DFT results

- monoclinic ordered Al0.5In0.5B2NSb2 (space group No. 8): HISS (remark: doubtful: it includes the strain energy of another functional's geometry) ΔH_mix relative to AlB2NSb2 (P3m1) and InB2NSb2 (P3m1) -11.98 meV atom⁻¹